a-InGaZnO$_4$, O atom (bonded to 3 Ga; 3.67 Å from the defect) at an O vacancy holding one H (charge -1; as H on metal; the missing O was bonded to 1 In, 2 Ga and 1 Zn; nearest metals Ga at 1.8 Å, Ga at 2.1 Å, In at 2.3 Å, Zn at 2.4 Å and In at 3.7 Å); r2SCAN meta-GGA (remark: such values missed their lab check; a learned potential made the glass; metals trap two of the electrons, and in HSE06 such forms are almost never as stable as charge +1); ¹⁷O NMR quadrupolar coupling parameter C_Q: 4.99 MHz; η$_Q$: 0.44